Calculated properties

crystal & system & theory & remark & log₁₀(k_−1/s⁻¹), reverse step, per site with θ = 1 for each reacting adsorbate, T = 300 °C \\
\hline
Ru(C2H5)(CO)2(a) → Ru(CO)2(a) + C2H5(a) on the ruthenium (0001) surface & - & harmonic transition-state theory on rev-vdW-DF2 & this method missed its lab check on barriers; a ligand is bound by another atom than usual & 6.0 \\
surface reaction Si2H6_ads → SiH3SiH2_ads + H_ads on Ir(211) with 12.8 × 10¹⁴ cm⁻² of preadsorbed F & A = 1.09 nm² & harmonic transition-state theory on optB88-vdW//rev-vdW-DF2 & the same calculation in rev-vdW-DF2 missed its lab check on clean surfaces' barriers; the layer rearranges into a higher form than its reference, and a lower one may exist; an adsorbate has partly split; an adsorbed state may be short-lived; the barrier may be too low, as DFT didn't follow the whole path; an earlier saddle may be higher & 4.1 \\
the reaction HCHO* → CH2* + O* on Mo(110) precovered with 2.3 acac per nm² & 1.75 nm² cell, acac: acetylacetonate & harmonic transition-state theory on rev-vdW-DF2 & this method missed its lab check on clean surfaces' barriers; the layer rearranges into a lower form than its reference; the layer has a lower arrangement that the search missed & -6.7 \\